Calculated properties

Crystal & Case & Functional & Remark & d_O-C [Å] & d_O-Hf [Å] & Adsorbate–surface O–Si bond length [Å] & Height z (z = 0 at the top heavy atom of the adsorbate-free surface) [Å] \\
\hline
amorphous SiO2 with 4.1 OH per nm² & O atom (in C8H20HfO4; bonded to C and Hf, and to Si of the surface) of reacted Hf(OEt)4 (split into C6H15HfO3 (on O) and C2H5O (on Si)), coverage 0.34 per nm² & r²SCAN+rVV10 & one small patch, and a learned potential made the glass; the surface is metastable, as it has a lower form; other products may be lower & 1.45 & 2.47 & 1.64 & -0.2 \\